First-principles data

GGA-PBE run on 1T-platinum(IV) selenide, +1.5% (0001) biaxial strain finished: computed band gap = 0.00 eV; vs measured: PtSe2 (1T, P-3m1): band gap 0.62 eV (film, bilayer, scanning tunneling spectroscopy)
PW91 run on MoCo (P-6m2) finished: computed band gap = 0.00 eV
GFN1-xTB (tight binding) run on BP (Fm-3m) finished: computed band gap = 0.00 eV; vs measured: BP (F-43m): band gap 2.0 eV (298 K)
HSE06@PBE run on Mg3PAs (Cmme), -2% biaxial strain in the (100) plane finished: computed band gap = 1.36 eV